[r²SCAN] MgIrF6 (space group P312): energy offset ΔE to the next same-spin valence band = 0.00 eV
[r2SCAN+U] Mg14NiCoO16 (space group P4/mmm): net spin moment = 0.00 μB/atom
[r²SCAN] Ti4GeSb7 (space group Pm): Vzz(Ge) = -14.3 ×10²¹ V/m², η of the EFG at Ge = 0.19, Ge quadrupolar coupling constant CQ (absolute value) = 67.7 MHz, Ge NQR frequency ν_NQR (highest line) = 11.2 MHz
[r2SCAN+rVV10] CsHgSbCl6 (space group P312): distance to the convex hull = 76 meV/atom, E_coh per atom = 2.61 eV/atom, density = 3.53 g/cm³, ΔHf (incl. SOC) = -1.251 eV/atom
[r2SCAN+U] SrNi3Pd4O12 (space group Im-3): imaginary part of the dielectric constant due to interband transitions at 3 eV = 11, imaginary part of the dielectric constant due to interband transitions at 5 eV = 5.1
[r2SCAN+U shifted to the HSE06 gap] MnVO4 (space group Cmcm): RI at 589 nm (along a) = 2.32, nb(589 nm) = 2.44, index of refraction for c-polarized light (589 nm) = 2.25
[r²SCAN] La6IrO12 (space group R-3): O 2p orbital occupancy per atom = 4.8, O 2p-band center vs. VBM (occupied states) = -1.77 eV
[r2SCAN + SOC] Ni3MoTe4 (space group P-43m): spin magnetisation = 0.10 T
[r²SCAN] Zr5Ru4Ga (space group P4/mmm): Zr–Ru nearest-neighbor distance = 2.81 Å, Zr–Ga nearest-neighbor distance = 2.91 Å
[r²SCAN] Au4Zn2AlSn (space group R-3m): Au–Zn nearest-neighbor distance = 2.64 Å, Au–Al nearest-neighbor distance = 2.68 Å, Au–Sn nearest-neighbor distance = 2.98 Å
[r²SCAN] NbRhIrZn (space group F-43m): magnitude of the Rh spin magnetic moment with spin-orbit coupling = 0.38 Bohr magnetons, magnitude of the Ir spin magnetic moment with spin-orbit coupling = 0.18 Bohr magnetons, total spin moment M_spin with spin–orbit coupling (SOC) = 0.67 μB per formula unit
[r²SCAN] MnPt2Au (space group P4/mmm): CIELAB lightness L* = 83, redness (a*) = -2, yellowness (b*) = 0.00, chroma in the CIE L*a*b* colour space = 2
[r2SCAN+rVV10] Ag3SnSe2S2 (space group C2): CIELAB lightness L* = 53, redness (a*) = -2, yellowness (b*) = 6, chroma in the CIE L*a*b* colour space = 6
[r²SCAN] ScRh3Zn2 (space group P-3m1): volume-specific absorption cross-section σ_abs/V of a small sphere in H₂O (400–700 nm) = 17 μm²/μm³, volume-specific absorption cross-section σ_abs/V of a small sphere in H₂O (700–1350 nm) = 6.4 μm²/μm³
[r2SCAN+rVV10] CsGa2Bi2 (space group I4/mmm): bare intraband plasma frequency ħω_p = 3.69 eV, minimum unscreened ħω_p over polarizations = 0.51 eV, lowest volume plasmon energy Ep = 1.07 eV, width of the transparency window above the plasmon = 0.00 eV, percentage of solar radiation absorbed by an opaque slab = 57 %, visible transmittance T_vis at a film thickness of 10 nm = 34 %
[r²SCAN] Ir3Te2Se4 (space group C2/m): visible transmittance T_vis at a film thickness of 10 nm = 30 %, hyperbolic window width = 0.12 eV, average interband ε₂ between 800 and 2500 nm = 13